DFT results

We ran r2SCAN+U fit to orders, Monte Carlo on hexagonal MnO in P63/mmc, No. 194 (transition: Néel) and found that its Néel temperature by the fit to orders is 150 K. When MnO (rock-salt, Fm-3m) is measured, the Néel temperature is 116 K (neutron diffraction).
When hexagonal BaHfTe3 in P63/mmc, No. 194 is calculated with r2SCAN+rVV10, the volume is 34 Å³ per atom.
When cubic AgAl5S8 in F-43m, No. 216 is calculated with DFT (r2SCAN), the static permittivity is 11.
When CaZnSn in P63mc is calculated with hybrid DFT (HSE06), the calculated band gap is 0.0 eV.
When monoclinic TlCuHfTe3 in P21/m, No. 11 is calculated with r2SCAN+rVV10, the volume is 29 Å³ per atom.
We ran PBEsol, at 300 K with vibrations on cubic Cs2KRhF6 in Fm-3m, No. 225 and found that its volume at 300 K with vibrations by PBEsol is 18.87 Å³ per atom.
We ran DFT (r2SCAN) on cubic BaMoO3 and found that its density is 7.01 g/cm³, its energy above competing phases is -24 meV/atom, its cohesive energy is 5.88 eV/atom and its states at Fermi level is 0.31 per eV per atom. In the lab, it shows a density of 7.079 g/cm³ (perovskite type, X-ray cell volume).
When orthorhombic BaLuAuSe3 in Cmcm, No. 63 is calculated with hybrid DFT (HSE06), the calculated least direct gap is 2.20 eV.